First-principles data

## SrCaRuH6 [F-43m, no. 216]
r2SCAN results
formation energy per atom: -0.69 eV per atom

## Pt4CuSb3 [Pbam, no. 55]
r²SCAN+rVV10 results
density ρ: 13.73 g cm⁻³
signed distance to the hull of all other phases (positive above): 207 meV/atom
energy of cohesion: 4.79 eV per atom
density of states at the Fermi energy: 0.48 per eV per atom

## Mg2NbN3 [Ccc2, no. 37]
r2SCAN results
calculated band-gap energy: 1.82 eV

## Pa2AlC2 [Pnma, no. 62]
r2SCAN results
incompressibility: 144 GPa